Computed values

Calculations on substitutional Ba on the Ge site in alpha-GeTe (chemical potentials referenced to the elemental phases) with rev-vdW-DF2 with HSE06 band edges (remark: not checked against measurements) yield an E_form (EF at midgap) of -2.25 eV and a favoured charge state with the Fermi energy at the middle of the band gap of 0.00 e. Calculations on Rh on a lattice site in diamond-cubic Ge (space group Fd-3m) (chemical potentials referenced to the elemental phases) with r2SCAN with HSE06 band edges (remark: an unsure finite-size correction; not checked against measurements) yield an E_form (EF at midgap) of 0.62 eV and a favoured charge state with the Fermi energy at the middle of the band gap of 0.00 e. With r2SCAN+rVV10 with HSE06 band edges, we obtain for Ru on In's site in zinc-blende InSb (space group F-43m) (with the pure elements as reservoirs) (remark: an unsure finite-size correction; not checked against measurements) an E_form (EF at midgap) of 2.14 eV and a favoured charge state with the Fermi energy at the middle of the band gap of 1 e. With r2SCAN with HSE06 band edges, we obtain for substitutional Ru on the Al site in Al3YN4 (space group Cm) (ordered alloy, Wyckoff position 2a, coordinated by 4 N at an average distance of 1.95 Å, chemical potentials referenced to the elemental phases) (remark: not checked against measurements) an E_form (EF at midgap) of 5.11 eV and a favoured charge state with the Fermi energy at the middle of the band gap of 1 e. Calculations on substitutional Co on the Al site in AlIn3As4 (space group P-43m) (ordered alloy, chemical potentials referenced to the elemental phases) with r2SCAN+rVV10 with HSE06 band edges (remark: not checked against measurements) yield an E_form (EF at midgap) of 2.08 eV and a favoured charge state with the Fermi energy at the middle of the band gap of -1 e. With rev-vdW-DF2 with HSE06 band edges, we obtain for substitutional Er on the Si site in Si2ON2 (space group Cmc21) (chemical potentials referenced to the elemental phases) (remark: not converged with the cell's size; the guest's 4f shell is frozen; not checked against measurements) an E_form (EF at midgap) of 1.12 eV and a favoured charge state with the Fermi energy at the middle of the band gap of -1 e. With rev-vdW-DF2 with HSE06 band edges, we obtain for Mo on a lattice site in C (space group Fd-3m) (chemical potentials referenced to the elemental phases) (remark: not converged with the cell's size; not checked against measurements) an E_form (EF at midgap) of 12.43 eV and a favoured charge state with the Fermi energy at the middle of the band gap of 0.00 e. Calculations on the Ti interstitial in quartz-type GeO2 (chemical potentials referenced to the elemental phases) with r2SCAN with HSE06 band edges (remark: a lower state may be missing; not checked against measurements) yield an E_form (EF at midgap) of -3.67 eV and a favoured charge state with the Fermi energy at the middle of the band gap of 2 e.